Computed values

According to r2SCAN+D3(BJ), CCl₂F₃I [Cmce, No. 64] (uniaxial strain ε = -1.2% along [001]) has an average volume per atom of 21 Å³/atom.